Computed values

Calculations on GdMgAu2 (P63/mmc) with PBE yield a net magnetic moment of 0.0 μB/atom.